crystal  case  functional  remark  transition-state energy relative to the adsorbed state [eV]  E_TS − E(separated reactants) [eV]  backward barrier from the adsorbed products [eV]  overall activation energy, largest rise from any state to a later one, with desorption included [eV]
β-Si3N4(0001) with 6.0 NH2 and 6.0 NH per nm²  reaction N-H* + SiMe3(NMe2) → N-SiMe2(NMe2)* + CH4 (first ligand exchange), 1.50 nm² cell  ωB97M-V//r2SCAN+rVV10  r2SCAN+rVV10 missed its lab check on barriers  2.51  1.94  3.12  2.51